Computed values

An O atom (bonded to 2 In and 1 Ga; 3.88 Å from the defect) at an O vacancy (charge 0; the missing O was bonded to 4 In; nearest metals In at 1.8 Å, In at 1.9 Å, In at 2.4 Å, In at 2.5 Å and Ga at 3.5 Å) in a-In-Ga-O (cation ratio In:Ga = 2:1) was studied in LAK on r²SCAN geometries (remark: such values missed their lab check; a learned potential made the glass; the sign means little, as η is near 1), where its ¹⁷O quadrupolar coupling constant C_Q equals 3.81 MHz.
Within RPBE//rev-vdW-DF2, the reaction Al(CH3CH(CH2)CH3)2(EtCp)* → Al(CH3CH(CH2)CH3)2* + (EtCp)* on Al-terminated NiAl(100) (remark: this method puts whole depositions too far uphill; a bond is so stretched that an adsorbate may be little more than its pieces; an adsorbate's ring lies on the surface, and has nearly left its metal) is found to have a reaction energy with each species adsorbed separately of -1.29 eV.
NH2 on Te's site in free-standing monolayer 2H-MoTe2 was studied in r²SCAN+rVV10 (remark: not checked against measurements), where its formation energy when neutral (from N2 gas, H2 gas and solid Te) equals 0.41 eV.
An O atom (neighbours Zn at 1.85 Å (which has 3 O), Zn at 1.94 Å (4 O), Zn at 1.95 Å (4 O)) in a-Ga-Zn-O (cation ratio Ga:Zn = 1:5) (quenched, defect-free, sample ID 1, 1 eV broadening applied, energy calibrant: measured ZnO peak) was studied in r²SCAN with a full core hole (remark: such values missed their lab check; a learned potential made the glass), where its oxygen K-edge XAS onset (0.25 Mb cross-section threshold) equals 531.46 eV, its center of gravity of the O K-edge absorption from 528 to 548 eV equals 538.50 eV, its photon energy of the 1st of 5 absorption maxima at the oxygen K edge equals 534.4 eV, its O K-edge XAS peak position (peak 2 of 5) equals 538.0 eV, its O K-edge XANES peak position (peak 3 of 5) equals 540.3 eV and its oxygen K-edge absorption peak energy (4th of 5 peaks) equals 544.4 eV.
Within r²SCAN+rVV10 on rescaled r²SCAN geometries, interstitial chlorine in Nb4N3 [I4/mmm, #139] (most stable position, Cl coordination: 6 Nb + 12 N, Cl source: Cl2(g)) (remark: not checked against measurements) is found to have a solution energy without ZPE correction of 2.34 eV and a ΔE_sol (with r2SCAN ZPE correction) of 2.37 eV.
The reaction TiCl4 → TiCl3* + Cl* (dissociative adsorption) on unpassivated Ni(111) surface (A = 0.83 nm² per surface cell) was studied in rev-vdW-DF2//r²SCAN+rVV10 (remark: not checked against measurements), where its adsorption energy prior to reaction, negative for binding equals -1.95 eV, its energy change on going from the separated reactants to the product equals -1.81 eV and its reaction energy at the most stable site found, from separated reactants to product equals -2.07 eV.
Within ωB97M-V//r²SCAN+rVV10, RuCp2 adsorbed on GaN(10-10), with one OH on each top Ga and one H on each top N (non-dissociative adsorption, θ = 1.01 nm⁻²) (remark: not checked against measurements) is found to have an adsorption energy (negative if bound) of -0.67 eV.
a Ga dangling bond (backed by two As and one O) with added Cl near the interface of Al2O3 on cation-terminated In0.5Ga0.5As(001) (0.3 Å into the In0.5Ga0.5As from interface 2, the lower cation-terminated (001) face of In0.5Ga0.5As against Al2O3) was studied in HISS (remark: one site in one model; the site was built around H, so may be tight; a lower structure may be missing; the passivant also bonds to other atoms; not checked against measurements), where its binding energy of Cl relative to a free Cl atom (positive if bound), charge state 0 before and after binding equals 4.00 eV, its energy gain upon attaching an isolated chlorine atom with the electron chemical potential at the VBM of In0.5Ga0.5As equals 2.61 eV, its binding energy relative to an isolated Cl atom with the Fermi level at midgap of In0.5Ga0.5As (positive = bound) equals 3.03 eV and its Cl removal energy referenced to the free atom at E_F = E_v + E_g of In0.5Ga0.5As (positive if bound) equals 3.45 eV.